DFT results

monoclinic W2TaVC2 (space group Cm)
functional: DFT (PBEsol)
resistivity ρ at 300 K: 22 uOhm cm